Ag2GaBS4 [I-4]
functional: r2SCAN
directionally averaged hole effective mass (harmonic mean): 0.843 m_0
G_VRH: 20.54 GPa
Hill Young's modulus EH: 56.83 GPa
stiffness matrix element C11: 110.5 GPa
stiffness matrix element C12: 70.05 GPa

HfPtSe3Te [P3m1, No. 156]
functional: LDA
volume: 22.8 Å3/atom

PtPd3Mn4 intermetallic [I4/mmm, No. 139], -2.4% strain applied along the [100] axis
functional: SevenNet-0 (machine-learned potential)
volume: 15.2 Å3/atom

LaHgO6I [P312]
functional: r2SCAN+D3(BJ)
volume: 14.8 Å3/atom